crystal & symmetry & case & method & remark & result \\
\hline
MgTi2Pt4Zn & No. 166 & - & optB88-vdW & - & DOS within ~0.2 eV of EF 0.695 states/eV per atom \\
FeIr3 & No. 194 & - & r²SCAN & not the ground state & DOS within ~0.2 eV of EF 0.940 states/eV per atom; spin polarization P close to the Fermi level 54.34 %; largest atomic spin magnetic moment 3.141 μB \\
Zr3PdNiCuAl3 & P-6 & - & r2SCAN+rVV10 & - & DOS within ~0.2 eV of EF 0.536 states/eV per atom \\
layered perovskite Sr2RuO4 & I4/mmm & at 5 GPa & GGA-PBEsol & - & DOS within ~0.2 eV of EF 0.453 states/eV per atom \\
SrAu2Ga2 & No. 129 & P = 3 GPa & MS-PBEl & - & DOS within ~0.2 eV of EF 0.414 states/eV per atom \\
BaIrPb & P4/nmm & at 4 GPa & OFR2 & - & DOS within ~0.2 eV of EF 0.702 states/eV per atom \\
NiAs-type VS & - & P = 10 GPa & GGA-PBEsol & - & DOS within ~0.2 eV of EF 0.646 states/eV per atom; mean Fermi velocity ⟨vF⟩ 4.104 10⁵ m/s \\
ScV2 & No. 191 & biaxially strained by +3% in the (0001) plane, cell otherwise fixed & optPBE-vdW & - & DOS within ~0.2 eV of EF 1.038 states/eV per atom; mean Fermi velocity ⟨vF⟩ 2.649 10⁵ m/s; elastic strain energy 24.86 meV atom⁻¹; average in-plane stress (σxx + σyy)/2 (tensile > 0) 7.758 GPa \\
Sn4C2TeSe & No. 187 & - & HISS & - & DOS within ~0.2 eV of EF 0.279 states/eV per atom \\
CaPt5 & No. 191 & - & GGA-PBEsol & - & DOS within ~0.2 eV of EF 0.583 states/eV per atom \\
IrCo6 & No. 166 & - & GGA-PBEsol & - & DOS within ~0.2 eV of EF 1.273 states/eV per atom; spin polarization P close to the Fermi level -43.18 %; largest atomic spin magnetic moment 1.721 μB \\
AgCu & No. 123 & uniaxial strain ∥ [100]: -2% & LAK & doubtful: the k-mesh, or the interpolation on it, may be too coarse & DOS within ~0.2 eV of EF 0.270 states/eV per atom \\
Hf2CAs & No. 194 & biaxial ε∥ = -1%, (0001) plane & GGA-PBEsol & - & DOS within ~0.2 eV of EF 0.596 states/eV per atom; elastic strain energy 2.993 meV atom⁻¹; average in-plane stress (σxx + σyy)/2 (tensile > 0) -2.565 GPa \\
CdRh2Se4 & No. 12 & - & GGA-PBEsol & - & DOS within ~0.2 eV of EF 0.211 states/eV per atom \\
In6GaBi & No. 123 & biaxial ε∥ = -3%, (100) plane & r²SCAN & - & DOS within ~0.2 eV of EF 0.450 states/eV per atom; average in-plane stress (σxx + σyy)/2 (tensile > 0) 0.183 GPa \\
Ti2Rh2Co2ZnAl & P-4m2 & - & r²SCAN & - & DOS within ~0.2 eV of EF 0.578 states/eV per atom; modulus of rigidity (Hill average) 69.98 GPa; E_Hill 188.6 GPa; C11 331.3 GPa; C12 102.2 GPa; C13 183.2 GPa \\
FePtSi & No. 194 & - & rev-vdW-DF2 & - & DOS within ~0.2 eV of EF 0.924 states/eV per atom; spin polarization P close to the Fermi level -63.16 %; largest atomic spin magnetic moment 2.393 μB \\
Sc5Sb & No. 65 & P = 2 GPa & GGA-PBEsol & - & DOS within ~0.2 eV of EF 1.486 states/eV per atom \\
WV2C & No. 63 & uniaxial strain ∥ [100]: +2% & OFR2 & - & DOS within ~0.2 eV of EF 0.476 states/eV per atom \\
Cr4Zn2CN & P-3m1 & - & PBEsol+SOC & - & DOS within ~0.2 eV of EF 0.801 states/eV per atom \\
FePtPdNi & No. 10 & - & r2SCAN+rVV10 & - & DOS within ~0.2 eV of EF 0.697 states/eV per atom; mean Fermi velocity ⟨vF⟩ 4.050 10⁵ m/s; spin polarization P close to the Fermi level -57.88 %; largest atomic spin magnetic moment 3.300 μB \\
Si7C & No. 6 & biaxially strained by +3% in the (100) plane, cell otherwise fixed & MS-B86bl & - & DOS within ~0.2 eV of EF 0.042 states/eV per atom \\
Sc4RuNi2Zn & No. 166 & - & HSE & - & DOS within ~0.2 eV of EF 0.453 states/eV per atom \\
TaPd2In & No. 123 & - & r2SCAN+SOC & - & DOS within ~0.2 eV of EF 0.676 states/eV per atom; mean Fermi velocity ⟨vF⟩ 3.623 10⁵ m/s \\